DFT results

compound	space group	functional	calculated band gap [eV]
orthorhombic YIn11N12	Cmc21, No. 36	DD-RSH-CAM with spin-orbit coupling	1.04
tetragonal In4WO5	I4/m, No. 87	HSE06 hybrid DFT	0.00